First-principles data

When SnO2 [P42/mnm] (rutile-type structure, in tension along [001], other stresses relaxed) is calculated with r2SCAN meta-GGA, the ρv² of the slowest elastic wave at 15% elongation is 24.9 GPa and the ρv² of the slowest elastic wave at 20% elongation is 14.1 GPa.

When an O atom (neighbours Ga at 1.82 Å (which has 4 O), Zn at 1.94 Å (4 O), In at 2.07 Å (5 O)) in non-crystalline InGaZnO4 formed by cooling at 3 kelvin per picosecond (pristine, quenched model 6) is calculated with r2SCAN meta-GGA (remark: not checked against measurements; a learned potential made the glass), the initial-state O 1s core-level shift (CLS) from the mean O binding energy in the defect-free film is -0.26 eV.

When Mg/Au(111) (single adatom, B step, triangular microfacet) is calculated with r²SCAN+rVV10 (remark: this method missed its lab check on barriers), the activation energy for adatom hopping on the upper terrace is 0.104 eV, the barrier to adatom hopping along the ascending step edge, on the lower terrace side is 0.195 eV, the step-edge crossing barrier for a downward hop, referenced to the adatom at the upper edge is 0.304 eV, the Ehrlich–Schwoebel barrier for hopping (step-descent saddle energy minus terrace saddle energy) is 0.232 eV, the activation energy for step descent via the exchange mechanism, starting at the upper edge is 0.061 eV and the ES barrier for descent by exchange, E_saddle(step) − E_saddle(terrace) is -0.011 eV.

We ran CCSD(T)//ωB97X-D3(BJ) on electron-attachment-induced C2H4 loss from gas-phase ZrF4(C2H4) giving ZrF4⁻ (remark: not checked against measurements) and found that its thermochemical threshold E_th(0 K) is -0.24 eV.

We ran one-shot HSE06 on r²SCAN+rVV10 orbitals and geometries on a slab model of the tetragonal Hf0.5Zr0.5O2 (001) surface (P42/nmc, free-standing, 6 cation layers) (alternating Hf/Zr planes, coverage of 1 O_ads (peroxo) per 26 Å² per side, indexed to a 3.6 × 3.6 × 5.2 Å cell) (remark: not checked against measurements; it may have no barrier to the lower form; only metastable) and found that its specific surface energy (mean of both faces, relative to the crystal and free O2 at 0 K) is 1.5 J/m^2 and its excess energy over the bulk monoclinic (P21/c) polymorph and free O2 molecules at 0 K is 512.5 meV per cation.

When boundary diffusion of Cu in fcc Al along the Σ11 (113)[1-10] symmetric tilt boundary is calculated with DFT (PBEsol) (remark: the same calculation in r2SCAN missed its lab check), the energy of substitutional Cu relative to the lowest-energy Cu configuration there is 0.00 eV, the relative energy of the substitutional Cu–vacancy pair on Al sites, referenced to the most stable Cu state there is 0.69 eV and the energy of the Cu interstitial/interstitialcy relative to the lowest-energy Cu configuration there is 0.23 eV.

We ran PBEsol on HSE06 geometries on a complex of Ta substituting for Zr and Cl substituting for O in monoclinic ZrO2 [P21/c, no. 14] (charge -1, spin 1/2, on the O site with 3 Zr at a mean 2.09 Å, about C1 symmetry, nucleus: Zr with 7 O at 2.07 to 2.30 Å, 3.39 Å from the atom with the most spin) (remark: not checked against measurements; this charge is never the stable one) and found that its C_Q(⁹¹Zr) is -23.1 MHz.

When the first saddle point along the path for aqueous-phase Si–N cleavage by HF2⁻ in a SiF3–NHSiH3 cluster representing silicon nitride (2 further explicit waters, etchant at 1 mol/L, associative path; at this point: Si-F forms and H transfer) is calculated with B3LYP-D4/C-PCM, the internuclear distance of the scissile Si–N bond to the leaving group is 1.669 Å, the modulus of the imaginary frequency ω_i is 56 cm^-1, the forming Si–F bond distance is 2.729 Å and the angle between the forming bond and the leaving-group bond is 79 °.

We ran HSE06 ΔSCF on r²SCAN+rVV10 geometries on an O atom (bonded to C; O-C 1.16 Å) of intact adsorbed dicobalt hexacarbonyl tert-butylacetylene on unpassivated germanium (100) in the p(2×2) tilted-dimer structure (adsorbed at an areal density of 0.78/nm²) (remark: not checked against measurements; partly dissociated, with a bond stretched by over 18%) and found that its core-level O 1s binding-energy shift (relative to O bonded to C in gaseous CCTBA) is -2.43 eV.

When a polar o-phase (Pca21) ZrO2 (001) film with 6 layers of metal ions and vacuum on both sides (polar axis c, 1×2 cell, 2 OH⁻ on the positive face and 2 H⁺ on the negative face, doped with 1 La for Zr plus 1 interstitial H per 53 Å² cell, dopants in the outermost cation layer at the positive face) is calculated with LDA on r²SCAN+rVV10 geometries (remark: the same calculation in r2SCAN+rVV10 missed its lab check; includes a rearrangement of a face with the dopants in the middle), the E_seg vs. slab center (negative favors segregation) is -1.162 eV per La.

When SiC [P63mc, no. 186] (6H, uniaxial tensile stress along [10-10]) is calculated with DFT (PBEsol) (remark: not checked against measurements), the engineering tensile strain at peak stress is 17.5 %.

We ran ωB97M-V/C-PCM//B3LYP-D4 on the aqueous cleavage of the Hf-N bond of HfF3-NHHf(OH)3 (a cluster model of the oxidised surface of a nitride of Hf) by water (3 further explicit waters, in pure water, hydrolysis) (remark: this method missed its lab check; the change with temperature is unreliable; the metal has fewer neighbors than in many solids, so may react far more easily than its film; the metal may hold too few waters; ωB97M-V's barriers on metals are below measured ones; forms with a further bridge, which can be much lower, were left out) and found that its log10(k_Eyring/s⁻¹) per bond at 80 °C in pure water is 2.3 and its log10(k_Eyring/s⁻¹) per bond at 160 °C in pure water is 4.5.

We ran r²SCAN + a Boltzmann size-effect model on Nb5B6 [Cmmm, no. 65] ((001) surface on top, current in-plane and orthogonal to [100], single-crystal, purely diffuse surfaces, a the shorter of the a and b axes) (remark: not checked against measurements; its bulk resistivity comes from a calculation that missed its lab check) and found that its 295 K resistivity of a square nanowire, 5 nm × 5 nm cross-section is 33.2 uOhm cm, its 295 K resistivity of a square nanowire, 10 nm × 10 nm cross-section is 22.6 uOhm cm and its 295 K resistivity of a square nanowire, 20 nm × 20 nm cross-section is 17.3 uOhm cm.

When Nb on Y's site in rhombohedral YOF [R-3m] is calculated with r2SCAN meta-GGA, the d_NN(Nb–O) at q = +2 is 1.89 Å and the niobium displacement from the lattice site in the +2 charge state is 0.19 Å.

We ran r²SCAN+rVV10 on a C atom (in C5H7O2; bonded to 3 H and C; C-C 1.50 Å) of reacted acetylacetone (enol) (split into C5H7O2 (on Hf) and H (on O)) on hydroxylated monoclinic HfO2(-111), with 2.3 terminal OH, 2.3 bridging OH and 2.3 H2O per nm² (coverage 0.76 per nm²) (remark: other products may be lower) and found that its length of the C–H bond is 1.09 Å and its height above the topmost non-hydrogen atom of the adsorbate-free surface is 3.6 Å.

When a complex of Zr substituting for Si and B substituting for Si in alpha-quartz SiO2 [P3221, no. 154] (charge 0, spin 1/2, about C1 symmetry, nucleus: B with 4 O at 1.40 to 1.49 Å, part of the defect, 1.48 Å from the atom with the most spin) is calculated with HSE06 hybrid DFT (remark: in a test radical the isotropic part was over 25% off the all-electron value), the boron-11 hyperfine tensor eigenvalue closest to zero is -17.1 MHz, the principal ¹¹B hyperfine coupling constant with the second-largest absolute value is -20.3 MHz, the boron-11 HFC principal value (largest in magnitude) is -27.1 MHz and the part of the ¹¹B hyperfine constant a_iso due to core-electron spin polarization is 1.50 MHz.

We ran ωB97M-V//ωB97X-D3(BJ) on the gas-phase dissociation V(O)Et3⁻ → VEt3⁻ (rearranged) + O (remark: not checked against measurements) and found that its E_diss at 0 K is 6.94 eV.

We ran ωB97X-D3(BJ) (ωB97X-V for some structures) on the gas-phase oxidative addition Ru(cymene) + Si2H6 → Ru(cymene)(SiH3)2 (cymene: p-cymene) (remark: a species has a lower, rearranged form; a species is a high-lying triplet, not what would really form) and found that its entropy of reaction at 298 K and 1 bar is -164.3 J/(mol K) and its ZPE contribution to the enthalpy of reaction is 8.7 kJ/mol.

When the dissociation of Al(N(CH3)2)2Cl* into Al(N(CH3)2)2* and Cl* on Al/Ru-terminated RuAl(110) is calculated with r²SCAN+rVV10//rev-vdW-DF2 (remark: the same calculation in rev-vdW-DF2 missed its lab check; the slab's lower magnetic state isn't used; the top lies below the separated reactants or products), the energy barrier for the surface reaction from the adsorbed initial state is 0.42 eV and the apparent activation barrier, referenced to the gas-phase reactant is -2.90 eV.

We ran DD-RSH-CAM on As substituting for Y in YAl3N4 [Cm, no. 8] (ordered alloy) and found that its d_NN(As–N) at q = -2 is 1.89 Å and its arsenic displacement from the lattice site in the -2 charge state is 0.57 Å.

We ran r²SCAN on HSE06 geometries on Au on Si's site next to In on Si's site in diamond cubic Si [Fd-3m] (charge +1, spin 1/2, about Cs symmetry, nucleus: Si with 4 Si at 2.35 to 2.36 Å, 3.76 Å from the atom with the most spin) (remark: the isotropic part lacks core polarization) and found that its Fermi-contact hyperfine coupling a for silicon-29 is -11.5 MHz and its axial component b of the ²⁹Si hyperfine tensor (A∥ = a + 2b) is -3.08 MHz.

When Ga vacancy (V_Ga) near the heterojunction of pseudomorphic Al0.25Ga0.75N with GaN(0001) (GaN side of interface 2, the N-face (000-1) of GaN facing Al0.25Ga0.75N, 1.6 Å in, 4 N neighbours) is calculated with HSE06 hybrid DFT (remark: one site in one model; the defect moves or rebonds away from this site; this method missed its lab check), the energy of the +4/+3 transition level relative to the valence-band edge of GaN is 0.05 eV, the E_c − E(+4/+3), GaN is 3.17 eV, the energy of the +4/+3 transition level relative to the valence-band edge of Al0.25Ga0.75N is 0.24 eV, the E_c − E(+4/+3), Al0.25Ga0.75N is 3.47 eV, the energy of the +3/0 transition level relative to the valence-band edge of GaN is 0.87 eV and the E_c − E(+3/0), GaN is 2.34 eV.

When B3-type BeO with Zn at 33.3% cation-site occupancy (0 GPa, Be32Zn16O48 quasirandom supercell, single configuration) is calculated with DFT (PBEsol) (remark: the same calculation in HSE06 missed its lab check), the calculated band-gap energy (counting any defect levels) is 3.3 eV.

We ran r2SCAN meta-GGA on vacancy-assisted Ru migration in NbSi2 [P6222, no. 180] (substitutional on the Nb site, paired with V_Nb) and found that its Q_Bader(Ru), lowest-energy state is -0.65 e, its Ru magnetic moment in the lowest-energy configuration is 0 μ_B, its relaxation volume Ω_rel of the lowest-energy state is -11.2 Å^3, its shortest Ru–Si interatomic distance in the most stable configuration is 2.56 Å and its shortest Ru–Nb interatomic distance in the most stable configuration is 3.21 Å.

When the reaction H* + Br* → HBr(g) (recombinative desorption) at the two atoms of one dimer (Ge-H and Sn-Br) on clean Ge(001)-(2×1) apart from the reaction site (2.56 nm² surface cell) is calculated with r²SCAN+rVV10 (remark: this method missed its lab check on barriers; a lower path may exist; other bonds change too; the saddle covers only part of the step; the saddle may be that of another motion), the forward reaction barrier, E_a,fwd is 1.97 eV, the reverse activation energy from an intermediate is 1.96 eV and the overall barrier height, largest energy difference between any state and a later, higher one, counting desorption is 2.00 eV.

When the oxidative addition Mo(CH2CHCHCH2)2(g) + NH3(g) → MoH(CH2CHCHCH2)2(NH2)(g) is calculated with transition-state theory with Eckart tunneling on PW6B95-D3(BJ)//ωB97X-D3(BJ) (remark: the same calculation in ωB97M-V missed its lab check on rates; needs a change of spin, so may be far slower; another path, which needs no crossing of spins, may set the rate; may be far slower at low pressure), the log10(k_∞/cm³ molecule⁻¹ s⁻¹) at 100 °C on the singlet surface is -16.7, the log10(k_∞/cm³ molecule⁻¹ s⁻¹) at 200 °C on the singlet surface is -16.3, the log10(k_∞/cm³ molecule⁻¹ s⁻¹) at 300 °C on the singlet surface is -16.1 and the log10(k_∞/cm³ molecule⁻¹ s⁻¹) at 400 °C on the singlet surface is -15.9.

When a surface O atom (bonded to Ga, and to Si of the adsorbate; level with the adsorbate-free surface's top heavy atom) beside the adsorbed product of the step O-H* + Si2Cl6 → O-Si(SiCl3)Cl2* + HCl (SiCl3 = trichlorosilyl) on (3OH + H2O)/GaN(0001) with one adsorbate on each top-layer Ga (adsorbed at an areal density of 0.95/nm²) is calculated with HSE06 ΔSCF on r²SCAN+rVV10 geometries (remark: its lab check passed, but had no case like this; the slab has an unscreened polarization field; the surface is metastable, as it has a lower form; the slab's own field lowers the top's lines by roughly 0.2 eV against the substrate's; the product may have lower forms), the O 1s BE (vs. E_vac of the adsorbate-free surface, one-point calibration to experiment) is 535.94 eV.

We ran LAK + Landauer transport on S guest atoms at the symmetric (11-23)[1-100] tilt boundary of hcp Ru (on Ru sites, solute coverage 3.63 atoms/nm²) (remark: the same calculation in r2SCAN missed its lab check on pure metals' clean boundaries; the solute changed the boundary's structure; may not be converged) and found that its ΔRA relative to the clean boundary is 0.226 fΩ m², its AR is 0.883 fΩ m², its mean electron reflection probability is 60.7 % and its Landauer conductance per unit area is 0.6870 ×10¹⁵ S/m².

When a Si atom (bonded to 1 O at 1.67 Å, 2 N at 1.73 to 1.77 Å and 1 Si at 2.36 Å; 1.3 Å from the defect's centre; 1.1 Å into the amorphous Si2N2O from the interface) at an O vacancy (charge 0; 0.5 Å into the amorphous Si2N2O from the interface) in a stack of Si2N2O/Si(001) is calculated with PBEsol ΔSCF on HSE06 geometries (remark: atoms' shifts narrowly missed their lab check; one small model of the interface; the frozen core made Si's shifts 12% too large in test molecules), the Si 2p BE shift vs. the same atom without the defect is -0.53 eV, the Si 2p binding-energy shift excluding final-state screening, vs. the same atom with no defect is 0.02 eV and the final-state contribution to the Si 2p core-level shift relative to the same atom without the defect is -0.55 eV.

When a single Ta adatom at a close-packed step of Nb(110) is calculated with transition-state theory on PBEsol (remark: the same calculation in r2SCAN+rVV10 missed its lab check on barriers), the Γ_hop per path for step descent at 25 °C is 3.1e-19 s⁻¹, the Γ_hop per path for step descent at 100 °C is 4.7e-13 s⁻¹, the Γ_hop per path for step descent at 250 °C is 5.2e-06 s⁻¹ and the Γ_hop per path for step descent at 400 °C is 0.042 s⁻¹.

When the P-4m2 phase of InAlP2 in which cadmium substitutes for 12.5% of the indium atoms (1.4×10²¹ dopants per cm³) (neutral dopants arranged periodically in an ordered alloy, fixed undoped r2SCAN cell, without spin-orbit interaction) is calculated with TASK on r²SCAN geometries (remark: not checked against measurements), the change in energy with doping of the lowest level arising from valence band edge splitting is -0.500 eV, the lowest-sublevel spectral weight of the split valence band edge E_v is 8 %, the shift caused by doping in the second lowest of the levels split from the top of the valence band is 0.165 eV and the spectral weight in the next-to-lowest level arising from valence band edge splitting is 91 %.

When the transition state of the gas-phase ligand exchange Rh(C2H4)2(acac) + SiH2Cl2 → Rh(C2H4)2Cl + SiH2ClOC(CH3)(CHC(CH3)(O)) (singlet path; acac: acetylacetonate) is calculated with ωB97X-D3(BJ), the bond-breaking Rh···O distance is 2.12 Å, the breaking-bond Rh-O MBO is 0.34, the bond-breaking Si···Cl distance is 2.29 Å, the breaking-bond Si-Cl MBO is 0.73, the forming Rh–Cl bond length is 2.47 Å and the Mayer bond order of the forming Rh-Cl bond is 0.47.